1. TiWRh2 (space group P4/mmm), (110) surface, 5.9 Å film: PBEsol surface energy per unit area 2.8 J/m^2
2. tetragonal PtCu2 (space group I4/mmm), (100) surface plane, 5.5 Å thick film: r²SCAN surface energy per unit area 1.8 J/m^2